First-principles data

When adsorbed Al(CH3)3 on Rh(111) with preadsorbed CH3 at 3.0 per nm² (lateral cell area: 1.01 nm²) is calculated with r2SCAN+rVV10//rev-vdW-DF2 (remark: the same calculation in rev-vdW-DF2 missed its lab check on clean surfaces; the search may have missed a lower arrangement of the layer; the slab's lower magnetic state isn't used), the adsorption energy E_ads (negative = bound) is -2.38 eV and the shift in adsorption energy vs. the clean surface (positive if weaker) is 0.27 eV.
We ran rev-vdW-DF2//r2SCAN+rVV10 on ZnMe2 adsorbed on amorphous SiO2 with 4.1 OH per nm² (molecularly adsorbed at 0.69 per nm²) (remark: the same calculation in r2SCAN+rVV10 missed its lab check; one small patch, and a learned potential made the glass; the surface is metastable, as it has a lower form) and found that its adsorption energy (negative if bound) is -0.54 eV.
We ran rev-vdW-DF2//r2SCAN+rVV10 on SiMe2(NMe2)2 adsorbed on bare monoclinic WO3(001) (coverage 0.92 per nm², intact) (remark: not checked against measurements; the gap nearly closes, so it's sensitive to the cell and method) and found that its adsorption energy (negative if bound) is -1.06 eV.
We ran r2SCAN+rVV10//rev-vdW-DF2 on CH3CH2CH2CH3 on Al/Ir-terminated IrAl(110) (remark: the same calculation in rev-vdW-DF2 missed its lab check) and found that its adsorption energy E_ads (negative = bound) is -0.51 eV and its formation energy (reference species: CH4(g), H2(g)) is 1.71 eV.